DFT results

Pd3ZnIn3 in R-3m
functional: r2SCAN
quadrupole coupling size (Zn): 14.6 MHz
highest NQR line (Zn): 4.37 MHz
field gradient Vzz (In): 13.7 ×10²¹ V/m²
field gradient's asymmetry (In): 0.02
quadrupole coupling size (In): 256 MHz
highest NQR line (In): 42.7 MHz

SrGeOSe2 in P212121
functional: r2SCAN
quadrupole coupling size (Ge): 28.7 MHz
highest NQR line (Ge): 4.50 MHz
field gradient Vzz (O): 10.4 ×10²¹ V/m²
field gradient's asymmetry (O): 0.68
quadrupole coupling size (O): 6.43 MHz
highest NQR line (O): 1.79 MHz

LaNiAuAl5 in Imm2
functional: r2SCAN
quadrupole coupling size (Ni): 5.07 MHz
highest NQR line (Ni): 2.72 MHz

intermetallic Ca5MgCu in P4/mmm, No. 123
functional: r2SCAN
quadrupole coupling size (Cu): 14.9 MHz
highest NQR line (Cu): 7.44 MHz

Rb2UBr2Cl4 in C2/m, No. 12
functional: r2SCAN+U
quadrupole coupling size (Br): 43.6 MHz
highest NQR line (Br): 21.8 MHz
field gradient Vzz (Cl): 2.31 ×10²¹ V/m²
field gradient's asymmetry (Cl): 0.07
quadrupole coupling size (Cl): 4.56 MHz
highest NQR line (Cl): 2.28 MHz

intermetallic Hf2TaIr in P4/mmm, No. 123
functional: r2SCAN
quadrupole coupling size (Ta): 1936 MHz
highest NQR line (Ta): 415 MHz

Tl2AgAl3F12 in R-3m
functional: r2SCAN
quadrupole coupling size (Al): 7.82 MHz
highest NQR line (Al): 2.34 MHz

Zn2In2Ga in P4/mbm
functional: r2SCAN
quadrupole coupling size (In): 114 MHz
highest NQR line (In): 18.3 MHz
field gradient Vzz (Ga): 7.06 ×10²¹ V/m²
field gradient's asymmetry (Ga): 0.00
quadrupole coupling size (Ga): 29.2 MHz
highest NQR line (Ga): 14.6 MHz

LiSr2Al(CN2)4 in C2/c, No. 15
functional: r2SCAN
quadrupole coupling size (Al): 1.87 MHz
highest NQR line (Al): 0.499 MHz

indium niobium fluoride InNbF6 in R-3m, No. 166
functional: r2SCAN
quadrupole coupling size (Nb): 12.7 MHz
highest NQR line (Nb): 2.11 MHz
field gradient Vzz (F): 2.34 ×10²¹ V/m²
field gradient's asymmetry (F): 0.81

intermetallic LaSc2Ir2 in I4/mmm, No. 139
functional: r2SCAN
quadrupole coupling size (Sc): 6.67 MHz
highest NQR line (Sc): 1.43 MHz

HfZrAu6 in Pmm2
functional: r2SCAN
quadrupole coupling size (Zr): 4.56 MHz
highest NQR line (Zr): 1.37 MHz

Ca2La2CuTi3O12 in P4/mmm, No. 123
functional: r2SCAN+U
quadrupole coupling size (La): 11.3 MHz
highest NQR line (La): 2.42 MHz
field gradient Vzz (Cu): -10.8 ×10²¹ V/m²
field gradient's asymmetry (Cu): 0.00
quadrupole coupling size (Cu): 57.5 MHz
highest NQR line (Cu): 28.7 MHz

copper zinc aluminum sulfide CuZn2AlS4 in I-42m, No. 121
functional: r2SCAN
quadrupole coupling size (Zn): 0.938 MHz
highest NQR line (Zn): 0.281 MHz
field gradient Vzz (Al): -0.13 ×10²¹ V/m²
field gradient's asymmetry (Al): 0.00
quadrupole coupling size (Al): 0.460 MHz
highest NQR line (Al): 0.138 MHz

Y3NS2 in Immm, No. 71
functional: r2SCAN
quadrupole coupling size (S): 2.17 MHz
highest NQR line (S): 1.10 MHz

NbCoB2 in Pnma
functional: r2SCAN
quadrupole coupling size (Co): 54.3 MHz
highest NQR line (Co): 11.1 MHz